Simulation summary

Task: estimate the r²SCAN+U result for high-temperature clinopyroxene LiCrSi$_2$O$_6$.
Answer: theoretical density 3.43 g/cm^3 and formation energy with respect to competing phases -8 meV per atom

Q: What does r²SCAN give for Cu$_2$GaAlSe$_2$S$_2$ in C2?
A: The theoretical density is 4.63 g/cm^3, the formation energy with respect to competing phases is 31 meV per atom and the cohesive energy E$_c$ is 3.89 eV/atom.